Calculated properties

crystal	space group	system	functional	remark	result
rutile tin dioxide	#136	defect pair of a substitutional fluorine impurity at the oxygen site and a substitutional indium impurity at the tin site, charge +1, spin 1/2, about Cs symmetry, nucleus: O with 2 Sn at 2.17 to 2.18 Å and 1 In at 2.29 Å, with the most spin	HSE06	-	¹⁷O principal hyperfine coupling constant (smallest in magnitude) 78.5 MHz; ¹⁷O HFC principal value A<sub>ii</sub> (second largest in magnitude) 79.7 MHz; ¹⁷O principal hyperfine coupling constant (largest in magnitude) -315 MHz; core contribution to the ¹⁷O Fermi contact term 113 MHz
gaseous Mo(CO)6	-	name: hexacarbonylmolybdenum	binary-encounter-Bethe (BEB) theory on G0W0 levels//ωB97X-D3(BJ)	not checked against measurements	peak electron-impact total ionization cross section (TICS) 23.6 Å²; electron ionization (EI) cross-section peak energy 88 eV
Si(100)-(2×1), with one H on each dimer atom	-	etch step (*Si)2(*SiH)Si• + HF(g) → (*Si)2(*SiH)SiF + H(g) (the dangling bond taking F from HF), 1.18 nm² cell	r²SCAN+rVV10	its k-points omit Γ, so the gap may be too wide	vacuum-aligned HOMO level of the starting slab -5.11 eV; energy of the lowest unoccupied state of the initial slab, referenced to vacuum -3.98 eV; vacuum-referenced energy of the slab's highest occupied state after reaction and desorption of any volatile product -5.44 eV; lowest unoccupied energy level of the slab relative to vacuum after the reaction step and removal of any gaseous product -3.79 eV
H⁺ release from aqueous [Cr(C<sub>2</sub>O<sub>4</sub>)(H<sub>2</sub>O)<sub>4</sub>]⁺ to form dissolved [Cr(C<sub>2</sub>O<sub>4</sub>)(OH)(H<sub>2</sub>O)<sub>3</sub>]	-	ligand, in any protonation state: oxalate	ωB97M-V/SMD//B3LYP-D4 with no outer waters and a literature proton hydration energy	this method missed its lab check; the method's mean absolute error on like measurements is 4.1 log units	pKa (25 °C) -0.8; Δ<sub>r</sub>G° at 25 °C -4.8 kJ/mol
Si<sub>3</sub>H<sub>8</sub>(ads) → SiH<sub>3</sub>SiHSiH<sub>3</sub>(ads) + H(ads) on TiSi<sub>2</sub>(111) (C54 phase, Si termination, I precoverage 5.9 nm⁻²)	-	1.36 nm² cell	optB88-vdW//rev-vdW-DF2	the same calculation in rev-vdW-DF2 missed its lab check on clean surfaces' barriers; it may split as it lands; the layer has a lower arrangement that the search missed	forward barrier E<sub>a</sub>,fwd, referenced to the adsorbed reactant 1.27 eV
MgZnSe<sub>2</sub>	#115	argon at an interstitial site, an ordered alloy, with the pure elements as reservoirs	rev-vdW-DF2 with HSE06 band edges	a lower state may be missing; not checked against measurements	defect formation energy at mid-gap 2.97 eV; lowest-formation-energy charge state at midgap 0.00 e
AlH(Me-amd) adsorbed on Al/Cu-terminated θ-CuAl2(101)	-	Me-amd: N,N'-dimethylacetamidinate	RPBE//rev-vdW-DF2	the same calculation in rev-vdW-DF2 missed its lab check	ΔE<sub>form</sub> (ref. Al(s), CH<sub>4</sub>(g), NH<sub>3</sub>(g), H<sub>2</sub>(g)) 4.58 eV
amorphous In-Ga oxide (In:Ga = 1:5)	-	Ga atom (with a share of the trapped electrons; neighbours O at 1.89, 1.92 and 1.92 Å; H at 2.13 Å; nearest metal Ga at 2.39 Å; 1.44 Å from the defect) at an O vacancy holding one H (charge -1; as H on metal; the missing O was bonded to 1 In and 2 Ga; nearest metals Ga at 1.4 Å, Ga at 1.6 Å, In at 2.4 Å, Ga at 2.9 Å and Ga at 3.4 Å)	r2SCAN	not checked against measurements; a learned potential made the glass; metals trap two of the electrons, and in HSE06 such forms are almost never as stable as charge +1; without the cell's charged background, about 0.2 eV higher per unit of positive charge; with the core hole its sign may differ	Ga 1s binding energy shift without final-state effects, relative to the Ga average in the defect-free film -0.11 eV; Ga 1s BE shift (initial state only, same atom, defective minus pristine) -0.05 eV